* Au2Cu2In3Sn in Pmm2, +1% (001) biaxial strain: GGA-PBE density of states within about 0.2 eV of the Fermi level 0.342 states/eV per atom, energy relative to the unstrained cell 1.017 meV/atom, mean in-plane stress, positive in tension 0.804 GPa
* Sn3Ge7 in R3m, +1.5% biaxial strain in the (0001) plane: r2SCAN+rVV10 density of states within about 0.2 eV of the Fermi level 0.096 states/eV per atom
* Ag3Zn in Pm-3m: AM05 density of states within about 0.2 eV of the Fermi level 0.269 states/eV per atom, mean Fermi velocity 12.26 10⁵ m/s
* CdSnSSe in Amm2, at p = 6 GPa: optB86b-vdW density of states within about 0.2 eV of the Fermi level 0.231 states/eV per atom, mean Fermi velocity 4.888 10⁵ m/s
* RbCuAlN2 in P-4m2, +1.5% (001) biaxial strain: PW91 density of states within about 0.2 eV of the Fermi level 0.592 states/eV per atom
* MoCo2Al in P4/mmm: DFT-LDA density of states within about 0.2 eV of the Fermi level 0.529 states/eV per atom, mean Fermi velocity 3.659 10⁵ m/s
* Co4TiGe in P-6m2: LAK density of states within about 0.2 eV of the Fermi level 0.780 states/eV per atom
* D022 NbAl3 in I4/mmm: GGA-PBE density of states within about 0.2 eV of the Fermi level 0.136 states/eV per atom
* YTaSe4 in P-6m2, on the lattice of InTaSe4: rev-vdW-DF2 density of states within about 0.2 eV of the Fermi level 1.035 states/eV per atom
* MoPtNiAl3 in Amm2, -1.2% [100] uniaxial strain: r²SCAN density of states within about 0.2 eV of the Fermi level 0.568 states/eV per atom, energy relative to the unstrained cell 0.907 meV/atom, uniaxial stress, positive in tension -1.328 GPa
* NbRu in P-6m2, at the lattice parameters of NbCu: GGA-PBE density of states within about 0.2 eV of the Fermi level 1.261 states/eV per atom, mean Fermi velocity 4.210 10⁵ m/s
* fluorite-type germanium(IV) oxide: DFT-LDA density of states within about 0.2 eV of the Fermi level 0.099 states/eV per atom
* TaMoSe4, 2D sheet, -2.4% in-plane biaxial strain: GGA-PBEsol density of states within about 0.2 eV of the Fermi level 0.661 states/eV per atom, energy relative to the unstrained cell 15.02 meV/atom, mean in-plane stress, positive in tension -2.957 N/m
* fcc gold: r²SCAN density of states within about 0.2 eV of the Fermi level 0.271 states/eV per atom, mean Fermi velocity 14.23 10⁵ m/s, shear modulus (Hill average) 19.17 GPa, Young's modulus (Hill average) 55.24 GPa, elastic constant C11 171.7 GPa, elastic constant C12 148.9 GPa [observed: shear modulus = 28 GPa (fcc, polycrystal), Young's modulus = 80 GPa, C11 = 186 GPa (fcc, single crystal, 298 K), C12 = 157 GPa (fcc)]
* lutetium tritelluride, 2D sheet: DFT-LDA (remark: doubtful) density of states within about 0.2 eV of the Fermi level 0.251 states/eV per atom
* NiSe, sheet, +4% biaxial strain in its plane: GGA-PBE density of states within about 0.2 eV of the Fermi level 1.113 states/eV per atom
* KLaHfScO6 in F-43m: GGA-PBEsol density of states within about 0.2 eV of the Fermi level 0.619 states/eV per atom
* HfNbN2 in P4/mmm: GGA-PBE density of states within about 0.2 eV of the Fermi level 0.457 states/eV per atom, mean Fermi velocity 7.946 10⁵ m/s
* Sn2GeSi in Pmm2: PW91 (remark: doubtful) density of states within about 0.2 eV of the Fermi level 0.067 states/eV per atom
* rock-salt TiN in Fm-3m: GGA-PBEsol density of states within about 0.2 eV of the Fermi level 0.401 states/eV per atom, mean Fermi velocity 7.387 10⁵ m/s, shear modulus (Hill average) 196.9 GPa, Young's modulus (Hill average) 485.6 GPa, elastic constant C11 644.6 GPa, elastic constant C12 133.2 GPa [observed: shear modulus = 210 GPa (polycrystal, 298 K), Young's modulus = 440 GPa, C11 = 625 GPa (cubic), C12 = 165 GPa (cubic)]
* Mn2FeNi in P4/mmm: PBE+rVV10L density of states within about 0.2 eV of the Fermi level 0.923 states/eV per atom, spin polarisation near the Fermi level 35.70 %, largest spin moment on one atom 3.467 μB
* CdSnSeTe in P3m1: DFT-LDA density of states within about 0.2 eV of the Fermi level 0.056 states/eV per atom
* L12 FePd3: GGA-PBE density of states within about 0.2 eV of the Fermi level 0.826 states/eV per atom, mean Fermi velocity 3.094 10⁵ m/s, spin polarisation near the Fermi level -46.81 %, largest spin moment on one atom 3.380 μB [observed: ordered moment = 2.73 μB (AuCu3 type, for Fe, literature value, atomic order possibly incomplete)]
* CdSnSe2 in P4mm, at the lattice parameters of CdSnS2: TPSS density of states within about 0.2 eV of the Fermi level 0.310 states/eV per atom